Calculated properties

Compound; Symmetry; Theory; Result
Li8CeO6; R-3; DFT-r2SCAN; "average Bader volume of Li 3.0 Å3; average Bader volume of Ce 15.4 Å3; average Bader volume of O 17.5 Å3"
MnTa2Se6; C2/m; r²SCAN+rVV10; "average Bader volume of Mn 10.3 Å3; average Bader volume of Ta 13.5 Å3; average Bader volume of Se 26.7 Å3"
La2CoNi3Sb4; P-4m2; DFT-r2SCAN; "average Bader volume of La 22.2 Å3; average Bader volume of Co 15.3 Å3; average Bader volume of Ni 15.3 Å3; average Bader volume of Sb 24.5 Å3"
LaNiPN; P4/nmm; DFT-r2SCAN; "average Bader volume of La 19.2 Å3; average Bader volume of Ni 11.6 Å3; average Bader volume of P 13.1 Å3; average Bader volume of N 14.8 Å3"